According to r2SCAN+rVV10, BaAu2Se2 (Pnma) has a volume per atom of 28.8 A^3/atom.

According to r2SCAN, BaRh2Si2 (I4/mmm) has an E_f of -0.94 eV/atom.

According to r2SCAN+rVV10, Tl4HgSeS2 (Cc) has a magnetic moment per atom of 0.00 Bohr magnetons per atom.

According to HSEsol, CsYHgTe3 (Cmcm) has a calculated direct gap E_g^dir of 1.68 eV, a calculated band gap with SOC of 1.42 eV, a mass per unit volume of 6.12 g/cm^3 and a decomposition energy ΔE_d (compound minus competing phases) of -18 meV/atom.

At the r2SCAN level, LiEuAs (P6_3/mmc) shows a volume per atom of 22.2 A^3/atom.

According to r2SCAN, Pb2CuF6 (I4/mmm) has a volume per atom of 13.5 A^3/atom.

According to r2SCANh, perovskite SrGeO3 has a magnetic moment per atom of 0.00 Bohr magnetons per atom.

According to r2SCAN, Mn4Pd (I4/mmm) has a maximum magnetic moment on an individual atom of 3.94 μ_B, a saturation magnetization of 0.00 T, an abs(P(E_F)) of 0.0 % and a ferromagnetic stabilization energy relative to the lowest competing magnetic order of -231 meV per magnetic atom.

At the r2SCAN level, hexagonal VB2 shows a magnetic moment per atom of 0.00 Bohr magnetons per atom.

At the r2SCAN level, PaAl3 (P6_3/mmc) shows a mass per unit volume of 6.67 g/cm^3, a decomposition energy ΔE_d (compound minus competing phases) of -12 meV/atom, a cohesive energy E_c of 4.57 eV/atom and a total density of states (TDOS) at E_F of 0.94 per eV per atom.

At the r2SCAN level, Sc2ZnGa (I4/mmm) shows a mass per unit volume of 5.05 g/cm^3, a decomposition energy ΔE_d (compound minus competing phases) of 6 meV/atom, a cohesive energy E_c of 3.64 eV/atom and a total density of states (TDOS) at E_F of 0.69 per eV per atom.

At the HSE06 level, CsAs4O6F (C2/m) shows a calculated direct gap E_g^dir of 4.56 eV.

At the r2SCAN level, K3AlNb2O8 (P-3m1) shows a volume per atom of 15.0 A^3/atom.

According to PBE, RbNiCl3 (P6_3/mmc) has a magnetic moment per atom of 0.00 Bohr magnetons per atom.

According to r2SCAN, Co3Ni3BP2 (P-62m) has an E_f of -0.35 eV/atom.

At the r2SCAN level, Ca2RhOsO6 (P21/c) (remark: the magnetic order is undecided) shows a maximum magnetic moment on an individual atom of 1.27 μ_B, a saturation magnetization of 0.31 T and a ferromagnetic stabilization energy relative to the lowest competing magnetic order of 0.0 meV per magnetic atom.